First-principles data

Formula, Space group, Method, Result
Rb2Ir3S6, C2/m, r²SCAN, density of states at the Fermi level with spin-orbit coupling 0.69 per eV per atom; binding energy per atom relative to free atoms (SOC included) 4.25 eV per atom
NiPt9Zn2, P4/mmm, r²SCAN, density of states at the Fermi level with spin-orbit coupling 0.89 per eV per atom; binding energy per atom relative to free atoms (SOC included) 4.74 eV per atom
ThCd₂, P6/mmm, r²SCAN, density of states at the Fermi level with spin-orbit coupling 0.75 per eV per atom
Ir₂ZrIn, I4/mmm, r²SCAN, density of states at the Fermi level with spin-orbit coupling 0.25 per eV per atom
Ta₆Al₇, R3̄m, r²SCAN, density of states at the Fermi level with spin-orbit coupling 0.60 per eV per atom; binding energy per atom relative to free atoms (SOC included) 5.71 eV per atom
Ba₃PaRu₂O₉, P3̄m1, r²SCAN, density of states at the Fermi level with spin-orbit coupling 0.13 per eV per atom
Ti₂FeIrSb₂, R3m, r²SCAN, density of states at the Fermi level with spin-orbit coupling 0.39 per eV per atom
TaPd₄Zn₅, P4/mmm, r²SCAN, density of states at the Fermi level with spin-orbit coupling 0.31 per eV per atom
K₂YUS₄, P2/m, r2SCAN+rVV10, density of states at the Fermi level with spin-orbit coupling 0.10 per eV per atom
MoNi₁₂Sn₃, P4/mmm, r²SCAN, density of states at the Fermi level with spin-orbit coupling 0.60 per eV per atom
TlCoBr₄, P1̄, r2SCAN+U+rVV10, density of states at the Fermi level with spin-orbit coupling 0.09 per eV per atom
La4Zn3Bi8, I-42m, r2SCAN+rVV10, density of states at the Fermi level with spin-orbit coupling 0.29 per eV per atom